DFT-PBEsol gives Pd5Fe [Cmmm] (remark: without LO-TO splitting) a top zone-centre optical mode of 227 cm⁻¹.
EAM (force field) predicts that Al2CoFe4 [R-3m] has a polycrystalline shear modulus in the Voigt-Reuss-Hill approximation of 65.54 GPa, a Hill-averaged Young's modulus of 169.5 GPa, a stiffness matrix element C11 of 249.3 GPa, a stiffness matrix element C12 of 96.14 GPa, a stiffness matrix element C13 of 74.17 GPa and a stiffness matrix element C33 of 243.8 GPa.
PET-OMat-S (machine-learned potential) predicts that the (010) CoZr4 surface [Ibam] (film 6.3 angstroms in thickness) has a surface energy γ of 1.31 J m⁻².
DFT-PBEsol gives a (100)-oriented film of Al2IrTi (ca. 8 Å thick) a work function Φ of 4.35 eV.
DFT (LDA) predicts that the (0001) surface of RhZn2Ga [P63/mmc] (4.0 Å film) has a calculated bandgap of 0.00 eV.
HLE16 gives the (010) surface of cotunnite HfO2 [Pnma] (9.9 Å film) an IP of 9.11 eV.
DFT (r2SCAN) predicts that a neutral In-on-Sc antisite (site 2 of 3) in Y2Sc3InN6 [Pm] (24-atom cell, from the pure elements) has a formation energy E_f of 4.44 eV.
DFT-PBEsol gives the (010) Sb2Se3 surface [P2_1/m] (film 6.0 angstroms in thickness) a surface energy γ of 0.44 J m⁻².